DFT results

formula & case & method & remark & solution energy (taking up monoclinic HfO2 and giving off rutile TiO2) [eV per Hf] & change in vacuum-level offset upon doping (face nearer the dopants minus far face) [eV] \\
\hline
unsupported 6-cation-layer slab model of the rutile (P42/mnm) TiO$_{2}$ (110) surface & 1 Hf (on Ti) per 38 Å² 2×1 cell, clean faces, dopants in the first cation layer & PBEsol on r2SCAN+rVV10 geometries & not checked against measurements & 0.656 & 0.20 \\